slab model of the orthorhombic Pca21 HfO₂ (101) surface (free-standing, 8 cation layers), polar axis [001], coverage of 1 H₂O per 36 Å² on each face, with 1 H⁺ per 36 Å² shifted from the positive face to the negative face by r²SCAN+rVV10 (remark: not checked against measurements; sensitive to the arrangement of H) -> vacuum level of the positively polarized surface relative to the negatively polarized surface -0.26 eV, ionisation energy change ΔIE from the bare film (bulk band-edge reference, two-face average) -0.28 eV